Calculated properties

LDA run on VZn3 in P63/mmc (remark: doubtful) finished: spin polarisation near the Fermi level = 26.46 %
PET-OMAD-S (machine-learned potential) run on rhombohedral Ni3C finished: lowest optical phonon at the zone centre (negative if imaginary) = 140.5 cm⁻¹
r2SCANh+SOC run on YPb2SbO6 in C2/m, +3% shear strain between [001] and [010] finished: energy relative to the unstrained cell = 2.701 meV/atom, shear stress = 2.027 GPa
HSE06 run on orthorhombic AlGa3Sb4 in Amm2, No. 38, +2.4% axial strain in the [001] direction finished: computed smallest direct gap = 0.754 eV, energy relative to the unstrained cell = 3.399 meV/atom, uniaxial stress, positive in tension = 1.593 GPa